- platinum (Fm-3m, #225), F_i defect, HF and H2 partial pressures of 1 bar each, compound formation neglected: RPBE on rescaled r2SCAN geometries (remark: not checked against measurements; run without spin, though r2SCAN would give the crystal moments) log₁₀ solubility of F (F/host atomic ratio) at 100 °C -75.6, log₁₀ solubility of F (F/host atomic ratio) at 400 °C -43.8, log₁₀ solubility of F (F/host atomic ratio) at 800 °C -29.0
- gaseous BMe3(AsH3), name: (arsine)trimethylboron: ωB97X-D3(BJ) Hirshfeld charge on B 0.18 e, net charge on each methyl ligand from Hirshfeld population analysis -0.08 e, Hirshfeld charge on the arsine ligand 0.05 e
- beta-carborundum, La_Si defect, defect charge of -1: PBEsol (partly with r2SCAN force constants) + T-matrix (remark: not checked against measurements; the defect's scattering is probably a little low; a weak resonance can come from the cell's size; from a small supercell, whose images affect the defect strongly) phonon frequency at the scattering resonance 3.0 THz
- F-terminated wurtzite ZnO(10-10) with 11.9 F/nm², ligand transfer F* + Sn(acac)2 → acac* + SnF(acac), which hands acac to a top Zn atom (originally bonded to 4 F and 1 O), A = 1.34 nm² per surface cell: HSE06-D3(BJ)//r2SCAN+rVV10 (remark: r2SCAN+rVV10 missed its lab check on barriers; a higher saddle may lie on the way; a lower path may exist; the barrier may be largely the molecule's release from another site; the saddle may be that of another motion; the surface is metastable, as it has a lower form) barrier height measured from the adsorbed state 0.61 eV, ΔETS (relative to the separated reactants) -0.99 eV, reverse barrier from the adsorbed products 1.12 eV
- a-SiO2 (4.1 OH/nm²), surface O atom (bonded to H and Si, and to Hf of the adsorbate; donating an H bond to O; 0.8 Å below the adsorbate-free surface's top heavy atom) beside the adsorbed product of the step O-H* + HfCl4 → O-HfCl3* + HCl, surface coverage 0.69 nm⁻²: r2SCAN+rVV10 (remark: one small patch, and a learned potential made the glass; the surface is metastable, as it has a lower form; the product may have lower forms) O–H bond length 0.98 Å, O–Si bond length 1.67 Å, interatomic distance of the O-Hf bond (substrate to adsorbate) 2.21 Å, d(H···O) of the donated H-bond 1.99 Å
- gas-phase dissociative electron attachment e⁻ + Mo(allyl) → Mo⁻ + allyl: PBE0-D3(BJ)//ωB97X-D3(BJ) (remark: not checked against measurements) thermodynamic threshold (T = 0 K) 1.37 eV
- NiAl (110) surface, bare before adsorption, with 1.1 × 10¹⁴ H atoms/cm² adsorbed, A = 0.92 nm² per surface cell: RPBE//r2SCAN+rVV10 (remark: r2SCAN+rVV10 missed its lab check on level shifts) vacuum level relative to the Fermi level 4.57 eV, ΔWF vs. unmodified surface -0.05 eV
- IrCp adsorbed on Ir(111) precovered with 5.8 O per nm², lateral cell area: 1.03 nm²: optB88-vdW//rev-vdW-DF2 (remark: the same calculation in rev-vdW-DF2 missed its lab check on clean surfaces) formation energy (reference species: Ir(s), CH4(g), H2(g)) 5.10 eV, E_ads − E_ads(clean surface), positive if weaker 0.22 eV
- amorphous In-Zn oxide (In:Zn = 1:3), Zn atom (bonded to 5 O at 1.94 to 2.47 Å), defect-free, quenched sample 3: r2SCAN with semicore states (remark: such values missed their lab check; a learned potential made the glass) ⁶⁷Zn quadrupolar coupling constant C_Q -15.9 MHz
- a single Cu adatom on Pd(100): transition-state theory on RPBE with PBEsol's prefactor (remark: the same calculation in r2SCAN+rVV10 missed its lab check on barriers; the slab's magnetism may be an artefact) surface-diffusion hop rate per path, lowest-barrier direction, 25 °C 200 s⁻¹, surface-diffusion hop rate per path, lowest-barrier direction, 100 °C 23000 s⁻¹, surface-diffusion hop rate per path, lowest-barrier direction, 250 °C 5.3e+06 s⁻¹, surface-diffusion hop rate per path, lowest-barrier direction, 400 °C 1.1e+08 s⁻¹
- α-aluminum(III) oxide, O_i defect, charge 0, atom: Al with 7 O at 1.85 to 2.26 Å, 2.3 Å from the defect: PBEsol ΔSCF on r2SCAN geometries (remark: such values missed their lab check, which had only other elements) Al 2p core-level shift relative to the perfect crystal 0.16 eV
- Al(N(CH3)2)3* + IrF6* → Al(N(CH3)2)3F* + IrF5* on the Al/Ir-terminated IrAl(110) surface: r2SCAN+rVV10//rev-vdW-DF2 (remark: this method puts whole depositions too far uphill; the surface itself rearranges) surface reaction energy ΔE, each adsorbate in its own cell -2.55 eV
- gaseous BH(NMe2), name: (dimethylamido)hydridoboron: B2GP-PLYP-D3(BJ)//ωB97X-D3(BJ) (remark: not checked against measurements) vertical ionization energy 7.51 eV, adiabatic ionization energy 6.31 eV
- clean Ru(0001), reaction Ru(EtCp)2 → C14H17Ru* + H* (by C-H scission; Ru(EtCp)2 = bis(ethylcyclopentadienyl)ruthenium) at a full inhibitor layer of bis(dimethylamino)dimethylsilane (bound by SiMe2(NMe2)2 → SiC6H17N2* + ½ H2; 1.9 per nm²), less one molecule per cell,, slab cell with a surface area of 1.57 nm²: r2SCAN+rVV10 (remark: an unconfirmed saddle) reacting C···H separation at the transition state 1.43 Å, reacting H···Ru separation at the transition state 1.72 Å, reacting C···Ru separation at the transition state 2.21 Å
- a-InGaZnO4 at a low density of 5.53 g/cm³, O atom (neighbours Ga at 1.83 Å (which has 4 O), Zn at 2.00 Å (5 O), In at 2.12 Å (4 O); 2.41 Å from the defect) at an O vacancy holding one H (charge 0; as H on metal; the missing O was bonded to 1 In and 2 Ga; nearest metals Ga at 1.7 Å, In at 2.3 Å, Ga at 2.5 Å, Ga at 3.5 Å and Zn at 3.6 Å): HSE06 on r2SCAN geometries (remark: not checked against measurements; a learned potential made the glass; it may ionize in a larger cell; this form is never the stable one in HSE06) ¹⁷O isotropic hyperfine coupling constant -52.9 MHz, ¹⁷O hyperfine tensor eigenvalue closest to zero -42.8 MHz, intermediate-magnitude principal value of the ¹⁷O hyperfine tensor -43.0 MHz, principal ¹⁷O hyperfine coupling constant of largest magnitude -72.8 MHz
- CCN(ads) → C2(ads) + N(ads) on Al-terminated Al3Ta(110): RPBE//rev-vdW-DF2 activation barrier relative to the adsorbed reactant 1.55 eV